* clean rutile TiO2(110) surface, reaction Ti* + H(Me2amd)(g) → Ti(Me2amd)* + H* (on O) (Me2amd = N,N'-dimethylacetamidinate) at a top Ti atom (originally bonded to 5 O), in-plane supercell area: 1.15 nm2: ωB97M-V//r2SCAN+rVV10 (remark: not checked against measurements; sensitive to the slab's thickness) ligand uptake energy (negative = exothermic) -2.40 eV
* bare Mo(110), tricarbonyl(cycloheptatriene)molybdenum adsorbed on a full inhibitor layer of ethanol (bound by EtOH → C2H5O* + ½ H2; 5.9 per nm²), 1.54 nm² cell, gas at 10 Pa: transition-state theory on r2SCAN+rVV10 (remark: not checked against measurements; it binds more strongly between the inhibitors; with estimated vibrations) log10 of the equilibrium site occupancy (fraction of sites) by the intact molecule at 250 °C, neglecting reactions -9.4
* β-trisilicon tetranitride (P63/m), point defect Zr_{Si}, uncharged defects, concentration 1×10^20 cm^-3: r2SCAN + T-matrix and Boltzmann transport (remark: this method missed its lab check; this method makes the pure crystal's conductivity far too high) mean phonon-defect scattering rate τ⁻¹ at a frequency of 2 THz 3.6 ns⁻¹, mean phonon-defect scattering rate τ⁻¹ at a frequency of 3 THz 84 ns⁻¹, mean phonon-defect scattering rate τ⁻¹ at a frequency of 4 THz 350 ns⁻¹, mean phonon-defect scattering rate τ⁻¹ at a frequency of 6 THz 150 ns⁻¹, mean phonon-defect scattering rate τ⁻¹ at a frequency of 8 THz 160 ns⁻¹, mean phonon-defect scattering rate τ⁻¹ at a frequency of 12 THz 130 ns⁻¹
* N(CH3)3* ⟶ CH3N(CH2)CH3* + H* at the Ni-terminated (100) facet of δ-phase Ni2Si (lattice constants b < a < c): harmonic transition-state theory on optB88-vdW//rev-vdW-DF2 (remark: the same calculation in rev-vdW-DF2 missed its lab check on barriers) log10(k1/s⁻¹), forward step, T = 200 °C 1.2, log10(k1/s⁻¹), forward step, T = 300 °C 3.2, log10(k1/s⁻¹), forward step, T = 400 °C 4.6, log10 of the reverse rate coefficient in s⁻¹ per surface site at 300 °C, for unit coverages of the reacting species 7.2, log10 of the reactive sticking probability at 300 °C -0.6
* polar orthorhombic (Pca21) HfO2 with Ce on 6.25% of the cation sites, -1% biaxially strained (111) film, disorder represented by a single Hf30Ce2O64 SQS, concerted polarization flip via Pbcm as the oxygens pass between cations from one side of their plane to the other: DFT (r2SCAN) (remark: not checked against measurements) polarization switching barrier 172.5 meV per formula unit, ΔE(reversed − initial), same dopant site occupancy 2.9 meV per formula unit, ferroelectric polarization Ps along c, half of the total reversal 2P_s 69.7 μC cm⁻²
* antipolar Pbca ZrO2 (010) slab in vacuum (6 cation layers), indexed with a = 10.1 Å, b = 5.3 Å, c = 5.1 Å, no adsorbates: r2SCAN+rVV10 (remark: not checked against measurements; the k-mesh can miss a band edge) EA (bulk band edge, mean of both faces) 4.58 eV
* zincblende aluminium arsenide, point defect K_{i}, each chemical potential set to the energy per atom of the pure element: hybrid DFT (HSE06) (remark: a lower state may be missing; not checked against measurements) defect formation enthalpy with the Fermi energy at midgap 2.82 eV, lowest-formation-energy charge state at midgap 1 e, formation energy in the +1 charge state with the Fermi level at the valence band maximum 1.78 eV
* amorphous phase of InGaZnO4 (3 K/ps quench), O atom (bonded to 1 In, 1 Ga and 1 Zn; 2.29 Å from the defect) at interstitial H (charge -1; as a hydroxyl; nearest metals Ga at 2.4 Å, Ga at 2.5 Å, Zn at 2.5 Å, Ga at 2.8 Å and In at 2.8 Å): LAK on r2SCAN geometries (remark: such values missed their lab check; a learned potential made the glass; the structure isn't a minimum in HSE06; metals trap two of the electrons, and in HSE06 such forms are almost never as stable as charge +1; includes a lasting rearrangement of the glass) ¹⁷O quadrupolar coupling constant C_Q 5.50 MHz
* NaCl-type Ga0.75Sc0.25N with Gd substituting 16.7% of the cations, stress-free, Ga28Sc12Gd8N48 SQS supercell, one configuration: r2SCAN+rVV10 cell volume normalised by the number of cation sites 22.72 Å3
* Si nitride Si-N bond cleavage by OH⁻ (SiF3-NHSiH3 cluster, aqueous phase), microsolvated by 3 extra waters, 1 mol/L etchant, associative route: r2SCAN-D4/SMD//B3LYP-D4 (remark: this method missed its lab check; in ωB97M-V/SMD it lies below a neighboring minimum, so is no barrier from that side) G(TS3, H transfer) − G(isolated reactants) at 25 °C -32.6 kJ mol⁻¹
* AlMe2Cl adsorbed on Pt(111), with a quarter layer of O in fcc hollows (2×2), adsorbed without dissociation, 0.94/nm²: r2SCAN+rVV10 (remark: at best metastable, as a reacted form is lower in r2SCAN+rVV10) deformation energy of the substrate 0.22 eV, ΔE_def of the adsorbate 0.68 eV, interaction term of the adsorption energy, with adsorbate and surface in their deformed geometries -2.82 eV, nonlocal dispersion component of E_ads -0.52 eV
* diamond cubic Si (Fd-3m), F on Si's site: DFT (r2SCAN) minimum F–Si interatomic distance in charge state 0 1.65 Å, off-center distance of the F dopant, charge state 0 0.91 Å, minimum F–Si interatomic distance in charge state -1 1.70 Å, off-center distance of the F dopant, charge state -1 1.21 Å
* +2 charged peroxide defect (self-trapped holes) in amorphous indium gallium zinc oxide (In:Ga:Zn = 1:2:1), on atoms within a few Å of an O site at the top of the valence band, originally bonded to Ga at 1.92 Å, Zn at 1.92 Å, Zn at 1.95 Å, In at 2.41 Å, Fermi level at the conduction band minimum, against the perfect film: HSE06 (relaxed in HSE06) (remark: a learned potential made the glass; not checked against measurements, and a related check on crystals missed; one site in one model) formation energy at charge +2 2.77 eV
* formation of cyclo[C(CHC)CH(O)CHCHCHCH]* and H* from cyclo[C(CHCH)CH(O)CHCHCHCH]* on the Ru(10-15) facet: rev-vdW-DF2 (remark: not checked against measurements) energy change of the surface reaction, each species adsorbed on its own -0.80 eV
* gas-phase insertion reaction of SiF2 with AlH(CH3)2 giving AlH(SiF2CH3)(CH3): collision theory for hard spheres 5 Å across (remark: not checked against measurements; no saddle was found, and the real rate may be far lower; one step's saddle wasn't found in DFT; may be far slower at low pressure) log10 of an upper limit on the rate constant (cm³ molecule⁻¹ s⁻¹) at 100 °C in the high-pressure limit -9.4, log10 of an upper limit on the rate constant (cm³ molecule⁻¹ s⁻¹) at 200 °C in the high-pressure limit -9.3, log10 of an upper limit on the rate constant (cm³ molecule⁻¹ s⁻¹) at 300 °C in the high-pressure limit -9.3, log10 of an upper limit on the rate constant (cm³ molecule⁻¹ s⁻¹) at 400 °C in the high-pressure limit -9.3
* cobalt monosilicide (P213), off-center substitutional O at the Co site: RPBE + defect scattering theory (remark: not checked against measurements; only the initial slope, as a whole at.% may add far less; may not be converged with the cell's size; it's magnetic in only some functionals) Δρ0/c in the dilute limit 1070 μΩ cm per at.%